DFT results

Compound, Space group, Theory, Resistivity times mean free path along worst axis [×10⁻¹⁶ Ω m²]
tetragonal Al₂AuCaGa, "I4mm, no. 107", r2SCAN, 15.1
tetragonal Ir₄Sc₅Zr, "P4/mmm, no. 123", r2SCAN, 36.3